1. tetragonal STO, Cd(Ti) center, charge -1, spin 1/2, about C1 symmetry, nucleus: Sr with 11 O at 2.45 to 2.96 Å, 2.81 Å from the atom with the most spin: PBEsol on HSE06 geometries (remark: this charge is never the stable one; some of the distortion may be the host's own) ⁸⁷Sr QCC (eQV_zz/h) -32.6 MHz, N↑ − N↓ in the atom's Voronoi cell -0.003 electrons
2. tantalum mononitride (space group Fm-3m), freestanding [110]-oriented nanowire, 0.59 nm in diameter,, Ta4N4 per period, 8 atoms in total: r²SCAN (remark: this method missed its lab check on elements' work functions; magnetic here, unlike the bulk, perhaps spuriously) electron work function 3.92 eV
3. SiO2 on Si0.75Ge0.25(001) strained to Si, Si dangling bond (backed by two Si and one Ge, a model of the Pb1 centre) near the interface, 1.0 Å into the Si0.75Ge0.25 from interface 1, total charge 0, reaction: Si-H + NH3 → Si-NH2 + H2: r²SCAN+rVV10 (remark: one path at one site in one model; the bonds that change differ from those named; an end point may not be fully relaxed; not checked against measurements) forward barrier height 1.86 eV, reverse reaction barrier 1.71 eV, reaction energy, ΔE 0.15 eV
4. amorphous Ta2O5, reaction Ta-O + H2S → Ta-SH + H-O of one molecule with one Ta-O bond, at one 2.02 Å bond picked as typical, with the attacked Ta bonded to 6 O, and the leaving O to 2 Ta at an angle of 167° to the bond: rev-vdW-DF2 on r²SCAN+rVV10 geometries (remark: the same calculation in r2SCAN+rVV10 missed its lab check on reaction energies; a learned potential made the glass; other bonds change too; the search is unsure in glasses with a metal; the attacked bond doesn't fully break) overall reaction energy from the free gas molecule and guest-free glass to the product (negative if downhill) 0.99 eV
5. shorted FeCAP made of (001)-oriented Pca21 ZrO2 and W(110) electrodes, 8 cation planes thick, bcc W strained to fit the film, abrupt single-domain model, polarization counted from cubic fluorite, with 1/2 N added for each outermost cation at its top interface, polarized toward the top interface: TASK on r²SCAN+rVV10 geometries (remark: not checked against measurements) internal electric field along the film normal (positive along the polarization) -0.5 MV/cm
6. the reaction C2* → 2 C* on Si-terminated Mo5Si3(110): harmonic transition-state theory on rev-vdW-DF2 (remark: this method missed its lab check on barriers) log10 k_fwd (s⁻¹) at 200 °C -5.4, log10 k_fwd (s⁻¹) at 300 °C -2.3, log10 k_fwd (s⁻¹) at 400 °C 0.0, common logarithm of the rate constant of the back reaction in s⁻¹ per site, at 300 °C and unit coverages -1.4
7. free-standing (110) slab of nonpolar orthorhombic (Pbcn) Hf0.5Zr0.5O2 with 4 cation layers, Miller indices referred to a 5.0 × 5.7 × 5.2 Å cell, alternating Hf and Zr planes, 3 H2O adsorbed per 39 Å² cell on each surface: r²SCAN+rVV10 (remark: not checked against measurements) total energy of the corresponding bulk phase relative to the bulk m-phase (P21/c) 131.8 meV per cation
8. W at the coincidence interface of Ir(111) with N-terminated WC-type TaN(0001), one solute atom per 1.02 nm², matched at 16:13 surface cells, rotated by 13.9°, TaN strained by 2.7% and 2.7%: RPBE (remark: the same calculation in r2SCAN missed its lab check; an idealized interface, with no sites tried inside the TaN; the fracture surfaces are metastable) Rice-Wang ΔW_sep per solute, solute retained on the cleaved Ir surface (< 0 embrittling) -0.09 eV
9. o-Hf0.5Zr0.5O2(100) on a-SiO2, Hf atom (bonded to 7 O at 1.98 to 2.68 Å and 1 H at 2.04 Å; bonded to the added H; 0.8 Å into the orthorhombic Hf0.5Zr0.5O2 from the interface) at an O vacancy with added H (charge +1; 0.8 Å into the orthorhombic Hf0.5Zr0.5O2 from the interface) in a stack: PBEsol ΔSCF on HSE06 geometries (remark: atoms' shifts narrowly missed their lab check; one small model of the interface; the alloy is an ordered stand-in; the frozen core made Hf's shifts 21% too large in test molecules) defect-induced shift in the Hf 4f binding energy of the same atom 0.37 eV, Hf 4f binding-energy shift excluding final-state screening, vs. the same atom with no defect 0.48 eV, Hf 4f chemical shift due to final-state effects, relative to the same atom in the defect-free system -0.11 eV
10. Ag diffusion along the Ru(0001)/Ti-terminated TiN(111) coincidence interface, coincidence-site match of 16:13 surface cells, θ = 13.9°, TiN strain 0.3%, 0.3%: GGA-PBEsol (remark: the same calculation in r2SCAN missed its lab check; an idealized interface) activation energy Q for diffusion parallel to [2-1-10], incl. any defect formation 4.05 eV, activation energy Q for diffusion parallel to [01-10], incl. any defect formation 4.05 eV, activation energy in the easiest direction minus the bulk value -1.05 eV, effective boundary activation energy with segregation, Qgb + E_seg, minus the bulk activation energy (lowest-Q direction) -1.85 eV
11. amorphous LaAlO3 network, reaction Al-O + H2O → Al-OH + H-O of one molecule with one Al-O bond, at a single typical bond 1.75 Å long, where the attacked aluminum has 4 Al–O bonds and the leaving oxygen has 2 O–Al and 2 O–La bonds, the reacting one at 85°, 121° and 126° to the others: r²SCAN+rVV10 (remark: this method missed its lab check on reaction energies; a learned potential made the glass; other bonds change too; the search is unsure in glasses with a metal) reaction free energy (25 °C, 1 bar of each gas) 0.75 eV, reaction free energy (400 °C, 1 bar of each gas) 1.41 eV, reaction free energy (900 °C, 1 bar of each gas) 2.25 eV
12. initially clean W(110) surface with Cl at a coverage of 7.1 × 10¹⁴ cm⁻², recoil ejection of WCl2 from the surface, kick along the outward normal to the group WCl2 as a whole with ligands that it shared with its neighbours, which has 10 W-W and 4 Cl-W bonds to the surface and whose W lies 1.93 Å below the highest atom, 0.85 nm² cell at 0 K: PBEsol on r²SCAN geometries (remark: the same calculation in r2SCAN missed its lab check on differences between elements' cohesive energies) neutral WCl2 removal energy at frozen geometry 13.63 eV